Computed values

Within r²SCAN, amorphous HfO2 with one added In atom (charge state +2, averaged over the lowest-energy site in each cell) (remark: this method missed its lab check; a learned potential made the glass; charge or spin leaves the guest in some cells) is found to have a shortest interatomic distance from In of 2.13 Å. Indium replacing niobium at the pure edge (1/2)⟨111⟩ dislocation in Nb (space group Im-3m) (b = 1/2⟨111⟩, line direction ⟨112⟩, slip plane (110), defect spacing of 8.0 Å along the line) was studied in GGA-PBEsol, where its In nearest-neighbour distance at the dislocation core equals 2.87 Å, its q_Löwdin(In) at the dislocation core equals -0.78 e, its lowest-energy site to core center distance equals 1.9 Å and its excess Voronoi volume of its most stable site in the clean dislocation core equals 12.2 %.